## YInN2 (P4/mmm), on the lattice of YScN2
PET-MAD-S 1.6 (machine-learned potential) results
modulus of rigidity (Hill average): 120.5 GPa
polycrystalline Young's modulus (Hill): 301.2 GPa
elastic modulus C11: 372.2 GPa
elastic modulus C12: 116.9 GPa
elastic modulus C13: 111.2 GPa
elastic modulus C33: 378.5 GPa

## BiSb3S3Te3, atomically thin sheet
PBE results
cell parameter a: 4.143 Å
b-axis length: 7.172 Å
mean NN distance: 2.853 Å
geometric thickness (center to center of the outermost atoms): 7.181 Å
minimum first-shell coordination distance d_min of Bi: 2.843 Å
distance from Bi to its farthest first-shell neighbor: 3.147 Å

## Pb2SnTiO6 (P4mm), +2.4% uniaxial strain along [110]
PBE0 results
calculated band gap: 3.96 eV

## GeSi2N4 (R3m)
PBEsol results
average volume per atom: 8.8 Å3/atom

## Pb2ZrNbO6 (P4/mmm), under 9 GPa pressure
revPBE results
average volume per atom: 13.7 Å3/atom

## HfGe2SiO8 (P2)
PBE results
modulus of rigidity (Hill average): 85.36 GPa
polycrystalline Young's modulus (Hill): 226.5 GPa
Poisson's ratio from the Hill-averaged bulk and shear moduli: 0.327
polycrystalline longitudinal sound velocity: 6.981 km/s
S-wave velocity of the polycrystalline material: 3.542 km/s

## InBr (Cmcm), +1% uniaxial strain along [100]
rev-vdW-DF2 results
remark: without LO-TO splitting
highest optical phonon frequency at Γ: 96 1/cm

## sodium peroxide (Immm), -2.4% biaxial strain parallel to (010)
PBEsol results
directionally averaged hole effective mass (harmonic mean): 2.703 m_e